Within B2GP-PLYP-D3(BJ)//ωB97X-D3(BJ), the gas-phase dissociative ionization e⁻ + TaO(OMe)3 → TaO(OMe)2⁺ + OCH3 + 2 e⁻ (remark: not checked against measurements) is found to have a minimum energy thermochemically required for the reaction at 0 K of 12.18 eV.

Within B2GP-PLYP-D3(BJ)//ωB97X-D3(BJ), the gas-phase ion-pair formation e⁻ + IrO2H → Ir(O)H⁺ + O⁻ + e⁻ (remark: not checked against measurements) is found to have a minimum energy thermochemically required for the reaction at 0 K of 14.35 eV.

the second intermediate in the aqueous cleavage of the Ge-Si bond of Ge(OH)3-SiH3 (a cluster model of SiGe) by water (3 further explicit waters, in pure water, associative path; at this point: with the bond broken and a new group on the center) was studied in B3LYP-D4/C-PCM, where its germanium–silicon separation along the bond to the leaving group equals 4.375 Å.

An ordered monolayer of the phosphonic acid C12H27O3P (R-PO(OH)2 → RPO3H* + ½ H2, R = dodecyl) on bare Cu(111) (3.64 molecules per nm², 1 per cell) was studied in optB88-vdW on rev-vdW-DF2 geometries (remark: this kind of calculation missed its lab check; such changes were mostly too negative; noisy by about 0.05 eV), where its WF shift vs. uncoated substrate equals -0.94 eV.

Within ωB97M-V//ωB97X-D3(BJ), the gas-phase dissociation HfF2(NH2)⁻ → HfF2 + NH2⁻ (remark: not checked against measurements; the spin-orbit correction may lower a closed shell slightly too much) is found to have a ΔE_diss(0 K) of 4.44 eV.

The reaction Hf-O + CH3OH → Hf-OCH3 + H-O of one molecule with one Hf-O bond in amorphous HfO2 network (at one 2.17 Å bond picked as typical, with the attacked Hf bonded to 7 O, and the leaving O to 4 Hf at angles of 101°, 106° and 130° to the bond, in the product) was studied in r2SCAN+rVV10 (remark: a learned potential made the glass; other bonds change too; the attacked bond doesn't fully break), where its internuclear distance r between the attacked hafnium and the leaving oxygen equals 2.17 Å, its Hf–O distance (attacked atom to the molecule's O) equals 2.06 Å, its O(molecule)–H(transferred) distance equals 2.93 Å and its d(O_leaving–H_transferred) equals 1.03 Å.

A Ga atom (bonded to 4 O; 3.93 Å from the defect) at an O vacancy (charge 0; the missing O was bonded to 2 In and 1 Zn; nearest metals Zn at 1.7 Å, In at 1.9 Å, In at 2.4 Å, Zn at 2.9 Å and Zn at 3.1 Å) in a-InGaZnO4 model prepared by cooling at 270 K/ps was studied in r²SCAN (remark: not checked against measurements; a learned potential made the glass; with the core hole its sign may differ), where its initial-state contribution to the Ga 1s binding energy shift from the average over Ga atoms in the defect-free film equals -0.09 eV and its initial-state ΔBE(Ga 1s) vs. the same atom without the defect equals 0.11 eV.

the Ar–Ti pair (neutral atoms, isolated) (lowest state identified, spin-unrestricted SCF) was studied in scalar-relativistic PBE0 (remark: unlike r2SCAN's), where its number of spin-up minus spin-down electrons with the atoms 1.1 Å apart equals 4, its number of spin-up minus spin-down electrons with the atoms 1.8 Å apart equals 2 and its number of spin-up minus spin-down electrons with the atoms 2 Å apart equals 2.